underdense amorphous InGaZnO4 of density 5.24 g/cm³, O atom (bonded to 2 In, 1 Ga and 1 Zn; 3.34 Å from the defect) at an O vacancy (charge +2; the missing O was bonded to 1 Ga and 2 Zn; nearest metals Zn at 1.9 Å, Zn at 2.0 Å, Ga at 2.2 Å, Zn at 3.3 Å and Ga at 3.5 Å) / r²SCAN (remark: such values missed their lab check; a learned potential made the glass; the sign means little, as η is near 1) / quadrupole coupling C_Q of ¹⁷O -2.04 MHz / field-gradient asymmetry η 0.92